{"compound": "antifluorite Li2Te", "space_group": "Fm-3m", "system": "-1.5% biaxial strain in the (001) plane, other dimensions held", "method": "HSE06", "calculated E_g (direct) [eV]": 4.160, "strain energy [meV/atom]": 2.159, "mean biaxial stress (tension positive) [GPa]": -1.047}
{"compound": "YZnPS", "space_group": "R-3m, #166", "method": "r2SCAN+D3(BJ)", "frequency of the lowest Γ-point optical mode (negative values denote imaginary frequencies) [cm^-1]": 44.28}
{"compound": "Nb2AlC", "space_group": "R3m", "method": "WC", "average DOS within approximately ±0.2 eV of the Fermi level [states/eV per atom]": 0.391, "mean Fermi speed [10⁵ m/s]": 4.884}
{"compound": "LaBiAl₂O₆", "space_group": "Imm2, #44", "system": "+1.5% uniaxial strain along [100]", "method": "PBEsol", "remark": "doubtful: this method may have relaxed the cell to another structure than the given one", "frequency of the lowest Γ-point optical mode (negative values denote imaginary frequencies) [cm^-1]": 12.70}